bare (10-10)-oriented AlN surface, ordered monolayer of the phosphonic acid C6H2F5O3P (R-PO(OH)2 → RPO3H* + H*, R = pentafluorophenyl, H* on a surface anion), grafting density 2.59 molecules/nm², 2 per simulation cell
functional: rev-vdW-DF2
remark: this kind of calculation missed its lab check; such tilts were far too large; protons moved, so the layer isn't quite the equation's product
average chain tilt angle with respect to the surface normal: 38.5 degrees

(111) face of bare gold, ordered monolayer of the carboxylic acid C12H22O2 (R-COOH → RCOO* + ½ H2, R = undec-10-enyl), grafting density 5.49 molecules/nm², 2 per simulation cell
functional: rev-vdW-DF2
remark: this kind of calculation missed its lab check; such tilts were far too large; without the herringbone reconstruction
average chain tilt angle with respect to the surface normal: 30 degrees

(0001) face of bare rhenium, ordered monolayer of the phosphonic acid C4H11O3P (R-PO(OH)2 → RPO3H* + ½ H2, R = butyl), grafting density 4.36 molecules/nm², 2 per simulation cell
functional: rev-vdW-DF2
remark: this kind of calculation missed its lab check; such tilts were far too large
average chain tilt angle with respect to the surface normal: 43 degrees

diamond(111) fully terminated by H, one H per top-layer C atom, ordered monolayer of the alkyne C20H38 (C-H* + R-C≡CH → C-CH=CHR*, R = octadecyl), grafting density 5.21 molecules/nm², 2 per simulation cell
functional: rev-vdW-DF2
remark: this kind of calculation missed its lab check; such tilts were far too large
average chain tilt angle with respect to the surface normal: 26.5 degrees

adsorbate-free rutile-type SnO2(110), ordered monolayer of the alcohol C18H38O (R-OH → RO* + H*, R = octadecyl, H* on a surface anion), grafting density 3.11 molecules/nm², 2 per simulation cell
functional: rev-vdW-DF2
remark: this kind of calculation missed its lab check; sensitive to the slab's thickness; such tilts were far too large
average chain tilt angle with respect to the surface normal: 59 degrees

bare (110)-oriented NiAl surface, ordered monolayer of the amine C4H11N (R-NH2 → RNH2*, R = butyl), grafting density 3.46 molecules/nm², 2 per simulation cell
functional: rev-vdW-DF2
remark: this kind of calculation missed its lab check; such tilts were far too large
average chain tilt angle with respect to the surface normal: 64 degrees

bare Co(0001), ordered monolayer of the thiol C6H5F9S (R-SH → RS* + ½ H2, R = 1H,1H,2H,2H-perfluorohexyl), 3.81 molecules per nm², 2 per cell
functional: rev-vdW-DF2
remark: this kind of calculation missed its lab check; such tilts were far too large
average chain tilt angle with respect to the surface normal: 21.5 degrees

bare (100)-oriented ZrN surface, ordered monolayer of the thiol C12H26S (R-SH → RS* + ½ H2, R = dodecyl), grafting density 3.82 molecules/nm², 2 per simulation cell
functional: rev-vdW-DF2
remark: this kind of calculation missed its lab check; such tilts were far too large
average chain tilt angle with respect to the surface normal: 49.5 degrees

clean (001) surface of monoclinic HfO2, ordered monolayer of the thiol C7H8S (R-SH → RS* + H*, R = benzyl, H* on a surface anion), grafting density 3.79 molecules/nm², 2 per simulation cell
functional: rev-vdW-DF2
remark: this kind of calculation missed its lab check; such tilts were far too large
average chain tilt angle with respect to the surface normal: 36 degrees

bare tetragonal SrTiO3(001), SrO-ended, ordered monolayer of the phosphonic acid C18H39O3P (R-PO(OH)2 → RPO3H* + H*, R = octadecyl, H* on a surface anion), grafting density 2.2 molecules/nm², 2 per simulation cell
functional: rev-vdW-DF2
remark: this kind of calculation missed its lab check; such tilts were far too large; protons moved, so the layer isn't quite the equation's product; includes a rearrangement of the surface
average chain tilt angle with respect to the surface normal: 67 degrees

adsorbate-free rutile-type TiO2(110), ordered monolayer of the phosphonic acid C4H11O3P (R-PO(OH)2 → RPO3H* + H*, R = butyl, H* on a surface anion), grafting density 5.23 molecules/nm², 2 per simulation cell
functional: rev-vdW-DF2
remark: this kind of calculation missed its lab check; sensitive to the slab's thickness; such tilts were far too large; not every molecule is bonded to the surface; protons moved, so the layer isn't quite the equation's product
average chain tilt angle with respect to the surface normal: 22 degrees

(111) face of bare rhodium, ordered monolayer of the carboxylic acid C12H24O3 (R-COOH → RCOO* + ½ H2, R = 11-hydroxyundecyl), grafting density 4.6 molecules/nm², 2 per simulation cell
functional: rev-vdW-DF2
remark: this kind of calculation missed its lab check; such tilts were far too large
average chain tilt angle with respect to the surface normal: 37 degrees

bare (110)-oriented RuAl surface, ordered monolayer of the phosphonic acid C6H6F9O3P (R-PO(OH)2 → RPO3H* + ½ H2, R = 1H,1H,2H,2H-perfluorohexyl), grafting density 3.19 molecules/nm², 2 per simulation cell
functional: rev-vdW-DF2
remark: this kind of calculation missed its lab check; r2SCAN+rVV10's magnetism here may be an artefact; such tilts were far too large
average chain tilt angle with respect to the surface normal: 45 degrees

bare Mo(110), ordered monolayer of the thiol C6HF5S (R-SH → RS* + ½ H2, R = pentafluorophenyl), 4.09 molecules per nm², 2 per cell
functional: rev-vdW-DF2
remark: this kind of calculation missed its lab check; such tilts were far too large
average chain tilt angle with respect to the surface normal: 8 degrees

bare Ta(110), ordered monolayer of the thiol C11H24OS (R-SH → RS* + ½ H2, R = 11-hydroxyundecyl), 5.21 molecules per nm², 2 per cell
functional: rev-vdW-DF2
remark: this kind of calculation missed its lab check; such tilts were far too large
average chain tilt angle with respect to the surface normal: 29.5 degrees

bare Nb(110), ordered monolayer of the phosphonic acid C4H11O3P (R-PO(OH)2 → RPO3H* + ½ H2, R = butyl), 5.21 molecules per nm², 2 per cell
functional: rev-vdW-DF2
remark: this kind of calculation missed its lab check; such tilts were far too large
average chain tilt angle with respect to the surface normal: 19.5 degrees

bare CoSi2(111), ending in a Si-Co-Si trilayer, ordered monolayer of the thiol C10H5F17S (R-SH → RS* + ½ H2, R = 1H,1H,2H,2H-perfluorodecyl), grafting density 2.34 molecules/nm², 2 per simulation cell
functional: rev-vdW-DF2
remark: this kind of calculation missed its lab check; such tilts were far too large
average chain tilt angle with respect to the surface normal: 52.5 degrees